Computed values

Compound & Space group & Functional & Result \\
\hline
ZrPd₂Te₃ & P2₁/m, #11 & r²SCAN+rVV10 & mean Bader atomic volume of palladium 19.5 Å^3; mean Bader atomic volume of zirconium 14.5 Å^3; mean Bader atomic volume of tellurium 33.6 Å^3 \\
AlCa₃As₃ & Cmce, #64 & r²SCAN+rVV10 & mean Bader atomic volume of calcium 14.8 Å^3; mean Bader atomic volume of aluminum 6.9 Å^3; mean Bader atomic volume of arsenic 41.2 Å^3 \\
K4AuHI2 & P2/m & r²SCAN+rVV10 & mean Bader atomic volume of potassium 23.5 Å^3; mean Bader atomic volume of gold 50.5 Å^3; mean Bader atomic volume of hydrogen 30.0 Å^3; mean Bader atomic volume of iodine 59.1 Å^3 \\
HfSc & R3̄m, #166 & r2SCAN & mean Bader atomic volume of scandium 18.1 Å^3; mean Bader atomic volume of hafnium 27.3 Å^3 \\
Pd7CuSb2 & I4/mmm & r2SCAN & mean Bader atomic volume of palladium 17.5 Å^3; mean Bader atomic volume of copper 11.7 Å^3; mean Bader atomic volume of antimony 18.7 Å^3 \\
MnRuAs6 & C2/m & r2SCAN & mean Bader atomic volume of manganese 12.0 Å^3; mean Bader atomic volume of ruthenium 16.9 Å^3; mean Bader atomic volume of arsenic 21.2 Å^3 \\
C₁₁H₁₉NO₆ & P2₁, #4 & r²SCAN+rVV10 & mean Bader atomic volume of carbon 7.3 Å^3; mean Bader atomic volume of hydrogen 6.1 Å^3; mean Bader atomic volume of oxygen 16.0 Å^3; mean Bader atomic volume of nitrogen 12.8 Å^3 \\
C₈H₈ClN₃S & P1̄, #2 & r²SCAN+rVV10 & mean Bader atomic volume of carbon 9.6 Å^3; mean Bader atomic volume of hydrogen 5.3 Å^3; mean Bader atomic volume of nitrogen 14.5 Å^3; mean Bader atomic volume of sulfur 32.7 Å^3; mean Bader atomic volume of chlorine 29.1 Å^3 \\